When an In atom (bonded to 5 O at 2.04 to 2.60 Å) in amorphous InGaZnO4 (quenched structure 7, no defects) is calculated with r2SCAN with semicore states (remark: such values missed their lab check, which had only other elements; a learned potential made the glass), the indium-115 quadrupolar coupling C_Q is -323 MHz.